formula & case & method & new Al-Cl bond length in the product [Å] \\
\hline
fluorinated α-Al2O3(0001), with 5.1 terminal F and 5.1 bridging F per nm² & etch step *AlF2 + HCl(g) → *AlF2-Cl + H (on 1 O) (HCl splitting its H-Cl bond), 1.37 nm² cell & r²SCAN+rVV10 & 2.12 \\